First-principles data

* BaSr3Ca2Tc2O12 [P-4]: HSE (remark: doubtful: the run may have ended in a false, metastable or unconverged electronic or spin state) calculated bandgap 0.0 eV
* InZrF5 [Cm]: r²SCAN calculated bandgap 3.5 eV
* Hf2TaSi2, (100)-oriented slab, about 14 Å thick, orientation given in the ordered crystal's axes, with niobium in place of the outermost hafnium: LDA mean density of states in a window of roughly ±0.2 eV centred on EF 0.751 states/eV per atom
* TiCo6Si6(10-11) [P6/mmm], 7.3 Å thin film: r²SCAN (remark: doubtful) specific surface energy 2.2 J m-2
* SnPtS3Se [Cm], freestanding sheet, thickness of 3 layers: r2SCAN+D3(BJ) average nearest-neighbour interatomic distance 2.457 Å, thickness between the outermost atoms 14.65 Å, mean interlayer spacing ⟨d⟩ 5.758 Å
* Ti2MoGe6 [C222], (001) surface, 6.7 Å film: HSE (remark: doubtful: it includes the strain energy of another functional's geometry) specific surface energy 1.7 J m-2
* Ti4MoC5 [R-3m], Zr incorporated on the Ti sublattice (Zr_{Ti}) (site 1 of 2), 8.33% Zr substitution: GGA-PBEsol mean density of states in a window of roughly ±0.4 eV centred on EF 0.275 states/eV per atom
* Ca2Pd4SnGe3 [P-4m2], Si substituting for Ge (4-fold site), 1 in 12: HSE substitutional energy 0.1 eV